Compound, Symmetry, Case, Functional, Remark, Result, experiment
fluorite-type SrCl2, Fm-3m, "Br_Cl center, sublattice concentration 1/16", MACE-MPA-0+D3(BJ) (machine-learned potential), -, substitutional energy 0.52 eV, -
CsPbCl3, R3m, -, DFT-r2SCAN, -, calculated band gap 2.33 eV, -
orthorhombic SiO2, C2221, "(110) slab, 4.3 Å thin film", DFT-PBEsol, -, IP 8.36 eV, SiO2 (amorphous): ionisation energy = 9.4 eV
monoclinic RuNiSi2, P21, "(001) slab, 13.7 Å thin film", DFT-PBE, -, work function Φ 4.35 eV, -
orthorhombic HfTiCSi, Pmn21, "O_C center, O doping level: 25%", DFT-PBEsol, -, DOS near EF (about ±0.4 eV) 0.489 states/eV per atom, -
trigonal SnSSe, P3m1, -, PBE+D3(BJ), -, unit cell dimension a 3.752 angstrom; lattice parameter c 11.85 angstrom; crystal density 5.283 g/cm3; nearest-neighbor distance averaged over all atoms 2.642 angstrom; average spacing between neighboring layers 5.923 angstrom, -
Si5C, P-6m2, "Al substituting for Si (site 3 of 5), 1 in 30", DFT-r2SCAN, -, DOS near EF (about ±0.4 eV) 0.099 states/eV per atom, -
orthorhombic Sn2GeSiO8, Cmm2, "neutral v_O center (site 4 of 4), vs. pure elements, 24 atoms/cell", DFT-PBEsol, -, ΔEf 3.89 eV, -
Mo5Se7Te3, Cm, -, PET-OMAD-S+D3(BJ) (machine-learned potential), -, V/N 20.0 Å^3/atom, -
LaYRu6B4, P6/mmm, -, RPBE, -, DOS near EF (about ±0.4 eV) 0.714 states/eV per atom, -
monoclinic BiSb3Se3Te3, Cm, -, PBE+D3(BJ), -, unit cell dimension a 7.230 angstrom; b lattice parameter 4.174 angstrom; lattice parameter c 19.53 angstrom, -
trigonal Ge5Si, P3m1, "P_Si center, sublattice concentration 1/4", revPBE, doubtful: it includes the strain energy of another functional's geometry, substitutional energy 0.24 eV, -